Relaxed structures from a DFT study of Ge on Y's site next to Hf on Y's site in Y2O3 (Ia-3)

They can include metastable forms and reference structures, such as a clean host or a free molecule. Learned potentials proposed many of the starting structures, and made any amorphous part.

A periodic cell (GeHfO96Y62, charge -2), relaxed in DD-r2SCAN (26.7% exact exchange):
160
Lattice="0 -10.5661 -10.5661 10.5661 0 10.5661 -10.5661 -10.5661 0" pbc="T T T"
O -1.59 -11.847 -9.417
O -4.133 -14.24 -9.298
O -6.546 -16.95 -8.965
Y -7.913 -18.518 -7.957
Y -4.936 -15.859 -7.912
Y -2.65 -13.216 -7.922
Y -0.369 -10.57 -7.903
O -6.547 -14.693 -6.869
O -4.018 -11.724 -6.898
O 1.21 -9.399 -6.922
O -4.105 -17.431 -6.526
O -1.174 -12.176 -6.548
O -9.026 -17.07 -6.439
O -3.673 -14.575 -6.429
O -1.625 -9.299 -6.441
O -6.701 -19.204 -6.347
Y -5.288 -13.211 -5.626
Y -0.002 -7.907 -5.638
Y 2.66 -10.2 -5.385
Y -2.638 -16.193 -5.265
Y -7.934 -15.51 -5.275
Y -2.649 -10.915 -5.28
Y 0.027 -13.181 -4.951
Y -5.311 -18.476 -4.932
O -1.554 -14.589 -4.153
O -3.671 -19.863 -4.113
O -6.891 -17.075 -4.07
O 1.579 -11.807 -4.094
O -3.68 -9.298 -4.125
O -1.147 -17.461 -4.006
O -6.44 -14.222 -4.009
O -4.121 -12.176 -4.046
O 1.153 -8.953 -4.035
O -1.176 -6.873 -4.022
O -3.998 -16.983 -3.653
O -9.305 -14.679 -3.67
O 1.289 -14.691 -3.71
O -1.26 -11.723 -3.706
O 4.017 -9.433 -3.654
Y -0.316 -15.861 -2.652
Y -2.626 -13.226 -2.667
Y 2.652 -13.18 -2.674
Y 0.344 -10.555 -2.651
Y 5.63 -10.562 -2.651
Y 2.64 -7.927 -2.652
Y -2.641 -18.492 -2.638
Y -5.628 -15.827 -2.616
Y -7.902 -13.205 -2.594
Y -4.919 -10.58 -2.631
Y -2.647 -7.937 -2.623
Y -0.348 -5.285 -2.647
O -1.281 -19.992 -1.602
O 1.287 -17.028 -1.615
O -3.992 -14.683 -1.595
O 4.029 -11.728 -1.601
O -1.274 -9.405 -1.607
O 1.26 -6.432 -1.591
O -6.52 -11.694 -1.543
O -1.123 -14.266 -1.291
O 1.18 -12.168 -1.274
O -3.601 -11.834 -1.282
O -4.144 -8.974 -1.251
O 6.441 -8.971 -1.261
O 4.122 -6.895 -1.25
O -1.159 -3.679 -1.265
O -1.575 -17.132 -1.165
O -6.891 -14.612 -1.187
O 3.67 -14.572 -1.18
O -9.399 -12.179 -1.204
O 6.888 -11.844 -1.16
O 1.602 -9.3 -1.154
O -1.609 -6.545 -1.157
Y 5.278 -13.214 -0.352
Y 0.019 -18.509 -0.34
Y -5.204 -13.151 -0.263
Y -0.018 -7.942 -0.343
Y 2.645 -16.197 0.003
Y -2.617 -15.526 -0.009
Y 2.648 -10.914 -0.008
Y 7.925 -10.23 -0.004
Y 2.653 -5.606 0.008
Y -2.655 -4.942 0
Y -7.873 -10.951 0.116
Y -2.711 -10.294 0.063
Y 0.027 -13.215 0.33
Y 5.278 -7.935 0.341
Y -5.319 -7.932 0.362
Y 0.003 -2.669 0.37
O -7.096 -9.072 0.871
O -6.854 -12.76 1.125
O -1.482 -11.823 1.127
O 6.888 -6.584 1.141
O 1.627 -14.572 1.161
O -4.104 -14.36 1.242
O 3.679 -9.309 1.16
O -3.668 -6.524 1.179
O 1.579 -4.037 1.247
O 1.105 -17.393 1.251
O 4.142 -12.171 1.264
O -1.142 -8.961 1.286
O 9.403 -8.977 1.266
O 1.154 -6.895 1.272
O -1.268 -14.669 1.573
O 1.31 -11.715 1.608
O 6.548 -9.426 1.602
O 4.011 -6.463 1.601
O -1.281 -4.146 1.607
O -3.963 -9.31 1.652
O 1.264 -1.266 1.773
Ge -4.992 -10.905 2.163
Y -2.726 -13.109 2.524
Y 0.325 -15.828 2.641
Y 2.651 -13.213 2.643
Y -0.322 -10.569 2.64
Y 4.936 -10.571 2.642
Y 2.64 -7.933 2.638
Y 7.916 -7.925 2.638
Y 0.337 -5.308 2.649
Y 5.614 -5.281 2.616
Y -2.623 -7.9 2.662
Hf 2.592 -2.665 2.662
O 3.925 -4.102 3.558
O -3.994 -11.681 3.72
O 1.283 -9.412 3.696
O -1.251 -6.431 3.719
O 9.262 -6.425 3.67
O 1.165 -14.217 4.019
O -1.163 -12.152 4.005
O 4.13 -8.967 4.017
O 6.42 -6.884 4.008
O 1.163 -3.671 3.969
O 3.684 -11.83 4.129
O -1.576 -9.29 4.144
O 1.61 -6.551 4.128
O 6.804 -3.989 4.107
O 3.327 -1.538 4.191
Y 5.213 -2.576 4.871
Y 0.014 -7.932 4.959
Y -2.636 -10.897 5.285
Y 2.646 -10.227 5.298
Y 7.895 -5.598 5.263
Y 2.649 -4.933 5.267
Y -0.004 -13.196 5.62
Y 5.282 -7.927 5.632
O 3.668 -6.558 6.431
O 8.957 -4.011 6.429
O 1.607 -11.834 6.463
O 4.137 -3.686 6.502
O 6.409 -1.606 6.531
O 1.17 -8.972 6.564
O -1.275 -11.732 6.894
O 4.026 -9.421 6.882
O 6.543 -6.437 6.875
Y 4.931 -5.278 7.905
Y 7.911 -2.645 7.907
Y 0.356 -10.584 7.956
Y 2.666 -7.968 7.973
O 6.544 -4.129 8.957
O 4.153 -6.851 9.281
O 1.557 -9.352 9.392

A periodic cell (GeHfO96Y62), relaxed in r2SCAN:
160
Lattice="0 -10.6089 -10.6089 10.6089 0 10.6089 -10.6089 -10.6089 0" pbc="T T T"
O -1.614 -11.886 -9.452
O -4.167 -14.309 -9.339
O -6.588 -17.064 -8.992
Y -2.672 -13.262 -7.96
Y -7.957 -18.547 -7.936
Y -4.969 -15.905 -7.949
Y -0.329 -10.633 -7.946
O -6.585 -14.747 -6.906
O -4.04 -11.764 -6.911
O 1.29 -9.453 -6.922
O -6.376 -19.616 -6.648
O -4.152 -17.499 -6.565
O -1.174 -12.224 -6.591
O -3.705 -14.631 -6.46
O -1.59 -9.353 -6.47
O -9.003 -17.181 -6.445
Y -5.312 -13.254 -5.643
Y 0 -7.961 -5.646
Y -2.658 -16.249 -5.294
Y -7.961 -15.558 -5.294
Y -2.657 -10.952 -5.308
Y 2.685 -10.274 -5.33
Y -5.294 -18.56 -4.958
Y 0.015 -13.246 -4.991
O -3.687 -19.941 -4.152
O -1.592 -14.631 -4.167
O 1.627 -11.875 -4.179
O -6.908 -17.183 -4.149
O -3.699 -9.333 -4.137
O -1.162 -17.517 -4.029
O -6.465 -14.3 -4.016
O -4.141 -12.216 -4.032
O 1.164 -8.996 -4.034
O -1.168 -6.924 -4.027
O -4.029 -17.073 -3.685
O -9.339 -14.752 -3.686
O 1.26 -14.731 -3.728
O -1.255 -11.772 -3.724
O 4.035 -9.437 -3.715
Y -0.331 -15.911 -2.662
Y -2.636 -13.262 -2.664
Y 2.648 -13.255 -2.663
Y 0.343 -10.601 -2.663
Y 5.649 -10.619 -2.679
Y 2.649 -7.955 -2.661
Y -0.352 -5.311 -2.654
Y -2.643 -18.569 -2.649
Y -5.645 -15.906 -2.643
Y -7.958 -13.264 -2.631
Y -4.961 -10.615 -2.648
Y -2.667 -7.957 -2.644
O -1.26 -20.06 -1.602
O 1.281 -17.078 -1.608
O -4.015 -14.751 -1.619
O -6.586 -11.773 -1.605
O 4.027 -11.756 -1.614
O -1.293 -9.467 -1.598
O 1.271 -6.466 -1.604
O -1.147 -14.309 -1.285
O 1.153 -12.203 -1.284
O 6.464 -9.011 -1.286
O 4.143 -6.911 -1.277
O -1.19 -3.706 -1.288
O -1.592 -17.194 -1.163
O 3.68 -14.633 -1.154
O -9.441 -12.222 -1.238
O -3.668 -11.885 -1.184
O 6.913 -11.886 -1.179
O 1.601 -9.33 -1.164
O -4.163 -9.008 -1.237
O -1.616 -6.585 -1.156
O -6.908 -14.63 -1.125
Y 5.294 -13.254 -0.352
Y 0.012 -18.573 -0.336
Y -5.267 -13.245 -0.326
Y -0.014 -7.966 -0.345
Y 2.647 -16.251 0.005
Y -2.643 -15.579 -0.007
Y 2.65 -10.946 -0.004
Y -2.687 -10.27 0.02
Y 7.955 -10.269 -0.008
Y 2.663 -5.661 -0.002
Y -2.682 -4.974 -0.007
Y -7.901 -10.985 0.064
Y 0.002 -13.254 0.336
Y 5.31 -7.964 0.339
Y -0.056 -2.664 0.318
Y -5.332 -7.965 0.381
O -1.599 -11.871 1.143
O 6.938 -6.609 1.138
O 1.512 -4.06 1.141
O 1.607 -14.631 1.163
O -6.085 -11.866 1.205
O 3.691 -9.331 1.163
O -3.713 -6.601 1.166
O 1.16 -17.516 1.285
O -4.136 -14.325 1.263
O 4.142 -12.212 1.273
O -6.911 -9.351 1.27
O -1.203 -8.993 1.28
O 9.472 -9.027 1.276
O 1.151 -6.929 1.275
O -1.27 -14.745 1.598
O 1.272 -11.759 1.607
O 6.581 -9.462 1.603
O 4.034 -6.473 1.595
O -1.317 -4.163 1.605
O -4.109 -9.475 1.719
O 1.292 -1.307 1.662
Ge 2.358 -2.846 2.481
Y -2.661 -13.251 2.621
Y 7.971 -7.969 2.644
Y 0.297 -5.347 2.637
Y 0.34 -15.902 2.657
Y 2.647 -13.253 2.653
Hf -5.636 -10.612 2.685
Y -0.35 -10.602 2.651
Y 4.953 -10.603 2.654
Y -2.677 -7.962 2.685
Y 2.657 -7.948 2.66
Y 5.664 -5.321 2.663
O -4.05 -11.665 3.578
O 1.272 -9.449 3.706
O -1.297 -6.475 3.707
O 9.343 -6.471 3.692
O 4.189 -4.394 3.924
O 1.181 -3.643 3.89
O 1.156 -14.296 4.035
O -1.173 -12.211 4.025
O 4.142 -8.993 4.036
O 6.498 -6.937 4.03
O 3.69 -11.877 4.149
O 1.573 -6.573 4.142
O 6.981 -3.994 4.124
O 3.925 -1.079 4.141
O -1.607 -9.334 4.153
Y 5.254 -2.678 4.903
Y -0.003 -7.965 4.977
Y -2.663 -10.957 5.292
Y 2.651 -10.262 5.315
Y 7.959 -5.645 5.294
Y 2.672 -4.984 5.298
Y -0.006 -13.255 5.652
Y 5.303 -7.941 5.65
O 1.61 -11.885 6.481
O 3.68 -6.587 6.495
O 9.01 -4.035 6.462
O 6.466 -1.616 6.531
O 1.159 -9.004 6.605
O 4.142 -3.656 6.613
O -1.276 -11.762 6.916
O 4.036 -9.451 6.915
O 6.572 -6.456 6.916
Y 7.935 -2.662 7.927
Y 0.358 -10.621 7.981
Y 2.665 -7.972 7.981
Y 4.944 -5.295 7.958
O 6.562 -4.144 8.998
O 4.148 -6.916 9.36
O 1.65 -9.359 9.507

A periodic cell (GeHfO96Y62, charge -1, net moment 1 μB), relaxed in r2SCAN:
160
Lattice="0 -10.6089 -10.6089 10.6089 0 10.6089 -10.6089 -10.6089 0" pbc="T T T"
O -1.6 -11.896 -9.455
O -4.153 -14.306 -9.335
O -6.572 -17.041 -9.005
Y -7.93 -18.613 -7.982
Y -2.664 -13.27 -7.953
Y -4.959 -15.925 -7.946
Y -0.373 -10.613 -7.933
O -6.577 -14.755 -6.904
O -4.035 -11.77 -6.92
O 1.226 -9.442 -6.945
O -4.119 -17.506 -6.561
O -1.182 -12.225 -6.572
O -9.04 -17.16 -6.466
O -3.693 -14.634 -6.454
O -1.633 -9.333 -6.462
O -6.649 -19.381 -6.433
Y 0.001 -7.944 -5.661
Y -5.311 -13.264 -5.647
Y 2.673 -10.249 -5.401
Y -2.651 -16.254 -5.283
Y -7.964 -15.575 -5.302
Y -2.663 -10.956 -5.299
Y -5.327 -18.563 -4.964
Y 0.017 -13.239 -4.968
O -1.574 -14.641 -4.157
O -3.684 -19.94 -4.131
O -6.916 -17.162 -4.112
O 1.596 -11.868 -4.127
O -3.698 -9.333 -4.136
O 1.161 -8.992 -4.053
O -1.15 -17.527 -4.017
O -6.467 -14.288 -4.027
O -4.145 -12.221 -4.042
O -1.176 -6.902 -4.037
O -4.014 -17.055 -3.674
O 1.291 -14.755 -3.723
O -9.339 -14.744 -3.688
O -1.269 -11.766 -3.709
O 4.031 -9.472 -3.678
Y -0.322 -15.922 -2.656
Y -2.642 -13.273 -2.666
Y 2.659 -13.24 -2.678
Y 0.357 -10.6 -2.671
Y 5.649 -10.604 -2.661
Y 2.655 -7.961 -2.666
Y -0.348 -5.304 -2.657
Y -2.653 -18.563 -2.645
Y -5.652 -15.906 -2.642
Y -7.943 -13.263 -2.62
Y -4.946 -10.619 -2.636
Y -2.655 -7.957 -2.646
O -1.285 -20.071 -1.606
O 1.291 -17.091 -1.619
O -4.018 -14.75 -1.599
O -6.555 -11.75 -1.557
O 4.038 -11.774 -1.609
O -1.274 -9.449 -1.612
O 1.272 -6.453 -1.6
O -1.137 -14.316 -1.284
O 1.174 -12.218 -1.282
O 6.463 -9.006 -1.268
O 4.14 -6.92 -1.263
O -1.166 -3.695 -1.273
O -1.588 -17.196 -1.159
O -6.91 -14.666 -1.191
O 3.688 -14.635 -1.184
O -9.446 -12.232 -1.218
O -3.636 -11.884 -1.23
O 6.913 -11.893 -1.168
O 1.61 -9.335 -1.164
O -4.14 -9.012 -1.247
O -1.611 -6.577 -1.161
Y 5.299 -13.268 -0.352
Y 0.014 -18.58 -0.338
Y -5.27 -13.248 -0.3
Y 0 -7.96 -0.348
Y 2.656 -16.262 0.003
Y -2.634 -15.582 -0.008
Y 2.657 -10.956 -0.007
Y -2.653 -10.297 0.004
Y 7.955 -10.271 -0.003
Y 2.663 -5.629 0.007
Y -2.666 -4.966 -0.002
Y -7.924 -11.008 0.097
Y 0.022 -13.264 0.335
Y 5.298 -7.963 0.342
Y -5.337 -7.967 0.36
Y -0.006 -2.681 0.37
O -7.042 -9.203 0.953
O -6.877 -12.797 1.13
O -1.546 -11.878 1.147
O 6.908 -6.59 1.15
O 1.625 -14.631 1.158
O 3.691 -9.34 1.162
O -3.682 -6.574 1.177
O 1.591 -4.047 1.246
O 1.13 -17.485 1.258
O -4.118 -14.361 1.263
O 4.153 -12.219 1.271
O -1.144 -8.998 1.28
O 9.44 -9.009 1.276
O 1.157 -6.918 1.278
O -1.271 -14.737 1.6
O 1.295 -11.762 1.61
O 6.575 -9.458 1.61
O 4.026 -6.478 1.608
O -1.289 -4.166 1.614
O -3.967 -9.4 1.687
O 1.271 -1.268 1.778
Ge -4.984 -10.936 2.177
Y -2.669 -13.234 2.592
Y 7.946 -7.953 2.65
Y 5.632 -5.294 2.626
Y 0.345 -15.911 2.652
Y 2.658 -13.265 2.654
Y -0.331 -10.607 2.655
Y 4.956 -10.612 2.652
Y 2.652 -7.963 2.651
Y -2.619 -7.918 2.679
Y 0.342 -5.322 2.661
Hf 2.6 -2.671 2.666
O 3.943 -4.108 3.579
O -4.019 -11.682 3.689
O 1.285 -9.451 3.709
O -1.256 -6.454 3.734
O 9.306 -6.448 3.686
O 1.163 -14.284 4.032
O -1.172 -12.212 4.026
O 4.148 -9.002 4.033
O 6.442 -6.897 4.024
O 1.175 -3.67 3.986
O 3.694 -11.881 4.147
O 1.615 -6.576 4.148
O 6.849 -3.989 4.131
O 3.403 -1.49 4.137
O -1.582 -9.325 4.16
Y 5.23 -2.591 4.894
Y 0.017 -7.959 4.985
Y -2.641 -10.929 5.319
Y 2.657 -10.269 5.318
Y 7.934 -5.626 5.29
Y 2.656 -4.953 5.291
Y 0.001 -13.253 5.649
Y 5.301 -7.958 5.653
O 1.612 -11.883 6.487
O 3.684 -6.582 6.458
O 8.995 -4.025 6.452
O 4.155 -3.692 6.526
O 6.438 -1.605 6.539
O 1.17 -9.009 6.595
O -1.281 -11.772 6.92
O 4.04 -9.459 6.915
O 6.573 -6.461 6.906
Y 4.951 -5.301 7.94
Y 7.941 -2.656 7.939
Y 0.355 -10.623 7.99
Y 2.669 -7.993 7.996
O 6.571 -4.149 8.991
O 4.17 -6.896 9.325
O 1.579 -9.38 9.449

A periodic cell (GeHfO96Y62, charge -2), relaxed in r2SCAN:
160
Lattice="0 -10.6089 -10.6089 10.6089 0 10.6089 -10.6089 -10.6089 0" pbc="T T T"
O -1.596 -11.897 -9.458
O -4.152 -14.297 -9.333
O -6.576 -17.019 -9.003
Y -7.944 -18.595 -7.989
Y -2.661 -13.27 -7.954
Y -4.957 -15.923 -7.945
Y -0.37 -10.613 -7.935
O 1.219 -9.439 -6.95
O -6.576 -14.755 -6.897
O -4.033 -11.77 -6.926
O -4.124 -17.501 -6.555
O -1.177 -12.225 -6.577
O -9.061 -17.144 -6.463
O -3.688 -14.632 -6.454
O -1.63 -9.336 -6.465
O -6.717 -19.292 -6.383
Y -0.002 -7.939 -5.66
Y -5.31 -13.265 -5.649
Y 2.673 -10.241 -5.407
Y -2.649 -16.257 -5.287
Y -7.967 -15.573 -5.297
Y -2.66 -10.958 -5.302
Y -5.332 -18.551 -4.953
Y 0.026 -13.235 -4.972
O -1.561 -14.646 -4.173
O -3.687 -19.941 -4.131
O -6.919 -17.148 -4.091
O -4.14 -12.225 -4.06
O 1.587 -11.858 -4.114
O -3.695 -9.334 -4.144
O 1.158 -8.989 -4.051
O -1.151 -17.532 -4.021
O -6.464 -14.28 -4.023
O -1.178 -6.901 -4.036
O -4.013 -17.049 -3.667
O 1.295 -14.753 -3.724
O -9.34 -14.741 -3.685
O -1.267 -11.769 -3.721
O 4.031 -9.473 -3.67
Y -0.318 -15.925 -2.663
Y -2.637 -13.279 -2.678
Y 2.662 -13.233 -2.684
Y 0.345 -10.598 -2.662
Y 5.652 -10.605 -2.662
Y 2.651 -7.959 -2.663
Y -0.348 -5.306 -2.658
Y -2.652 -18.567 -2.649
Y -5.651 -15.892 -2.627
Y -7.934 -13.26 -2.605
Y -4.94 -10.623 -2.642
Y -2.656 -7.97 -2.635
O -1.288 -20.075 -1.608
O 1.293 -17.095 -1.622
O -4.008 -14.744 -1.601
O 4.042 -11.774 -1.608
O -1.28 -9.445 -1.616
O 1.268 -6.457 -1.598
O -6.549 -11.74 -1.549
O -1.127 -14.323 -1.299
O 1.181 -12.217 -1.282
O -3.615 -11.882 -1.284
O -4.162 -9.01 -1.259
O 6.465 -9.007 -1.268
O 4.141 -6.923 -1.258
O -1.16 -3.693 -1.272
O -1.582 -17.203 -1.168
O -6.92 -14.668 -1.188
O 3.685 -14.629 -1.182
O -9.438 -12.227 -1.21
O 6.916 -11.894 -1.162
O 1.609 -9.336 -1.158
O -1.616 -6.574 -1.159
Y 5.299 -13.268 -0.353
Y 0.018 -18.582 -0.341
Y -5.222 -13.205 -0.266
Y -0.018 -7.974 -0.345
Y 2.655 -16.261 0.003
Y -2.628 -15.59 -0.009
Y 2.658 -10.958 -0.008
Y 7.957 -10.273 -0.004
Y 2.663 -5.629 0.008
Y -2.665 -4.962 0
Y -7.906 -10.998 0.115
Y -2.722 -10.334 0.064
Y 0.026 -13.269 0.331
Y 5.299 -7.967 0.342
Y -5.339 -7.963 0.361
Y 0.004 -2.68 0.372
O -7.112 -9.121 0.886
O -6.872 -12.805 1.138
O -1.49 -11.872 1.131
O 6.915 -6.612 1.144
O 1.633 -14.629 1.164
O -4.123 -14.418 1.25
O 3.694 -9.345 1.163
O -3.682 -6.551 1.181
O 1.588 -4.05 1.248
O 1.109 -17.465 1.258
O 4.16 -12.221 1.271
O -1.145 -8.997 1.292
O 9.444 -9.013 1.273
O 1.156 -6.923 1.278
O -1.274 -14.733 1.577
O 1.316 -11.76 1.615
O 6.577 -9.467 1.609
O 4.025 -6.488 1.607
O -1.288 -4.164 1.614
O -3.981 -9.344 1.656
O 1.273 -1.269 1.781
Ge -5.025 -10.953 2.17
Y -2.739 -13.163 2.535
Y 2.65 -7.965 2.649
Y 7.948 -7.957 2.649
Y 5.635 -5.303 2.628
Y 0.325 -15.892 2.651
Y 2.661 -13.266 2.654
Y -0.323 -10.611 2.652
Y 4.956 -10.614 2.652
Y -2.633 -7.93 2.672
Y 0.339 -5.328 2.659
Hf 2.604 -2.673 2.675
O 3.938 -4.12 3.572
O -4.011 -11.731 3.744
O 1.29 -9.452 3.711
O -1.258 -6.454 3.734
O 9.298 -6.449 3.685
O 1.167 -14.275 4.034
O -1.165 -12.198 4.021
O 4.149 -9.003 4.032
O 6.444 -6.914 4.023
O 1.166 -3.683 3.984
O 3.698 -11.88 4.148
O 1.616 -6.58 4.147
O 6.829 -4.007 4.127
O -1.584 -9.324 4.162
O 3.347 -1.537 4.201
Y 5.235 -2.589 4.894
Y 0.014 -7.964 4.98
Y -2.646 -10.94 5.308
Y 2.656 -10.269 5.319
Y 7.927 -5.62 5.284
Y 2.658 -4.953 5.288
Y -0.005 -13.248 5.642
Y 5.303 -7.959 5.654
O 1.613 -11.883 6.487
O 3.682 -6.586 6.455
O 8.993 -4.025 6.453
O 4.154 -3.701 6.53
O 1.171 -9.008 6.593
O 6.433 -1.615 6.562
O -1.281 -11.777 6.924
O 4.04 -9.461 6.91
O 6.571 -6.461 6.902
Y 4.952 -5.3 7.937
Y 7.943 -2.655 7.94
Y 0.357 -10.626 7.989
Y 2.675 -7.999 8.003
O 6.572 -4.149 8.994
O 4.17 -6.88 9.317
O 1.567 -9.386 9.436
